gaseous CrOCl3, name: trichlorooxochromium
functional: ωB97M-V//ωB97X-D3(BJ)
contribution of chromium 3d atomic orbitals to the molecular orbital that loses an electron on vertical ionization: 55 %
contribution of chlorine 3p atomic orbitals to the molecular orbital that loses an electron on vertical ionization: 38 %
r.m.s. radius of the orbital that loses an electron on vertical ionisation: 1.5 angstrom